DFT results

## AgCuZnSiS4 (I-4, #82)
TASK results
remark: doubtful
hole mass (harmonic mean over directions): 0.785 m_e

## C18H12 (C2/c), at 0.5 GPa
rVV10 results
hole mass (harmonic mean over directions): 1.741 m_e

## MgAl2GeO6 (P-3m1, #164), -2.4% biaxial strain in the (0001) plane
rev-vdW-DF2 results
remark: doubtful: the gap is so narrow that the bands may be inverted
hole mass (harmonic mean over directions): 1.140 m_e

## FeN3O3Br (P63mc, #186), at 3 GPa
r2SCAN+D3(BJ) results
remark: doubtful
hole mass (harmonic mean over directions): 2.345 m_e

## MgIn2Se2Te2 (C2, #5), -3.6% biaxial strain in the (001) plane
OFR2 results
hole mass (harmonic mean over directions): 0.272 m_e

## AuCuCl6 (R-3, #148)
LMBJ results
remark: doubtful: the gap is so narrow that the bands may be inverted
hole mass (harmonic mean over directions): 0.444 m_e

## KLaI4 (P4/mmm, #123)
LDA+SOC results
hole mass (harmonic mean over directions): 0.592 m_e
shear modulus (Hill average): 9.50 GPa
Young's modulus (Hill average): 25.18 GPa
elastic constant C11: 44.12 GPa
elastic constant C12: 30.74 GPa

## C4H10N2S4 (P21/c, #14), +3% shear strain between [010] and [001]
r2SCAN+D3(BJ) results
hole mass (harmonic mean over directions): 1.337 m_e
energy relative to the unstrained cell: 0.585 meV/atom
shear stress: 0.502 GPa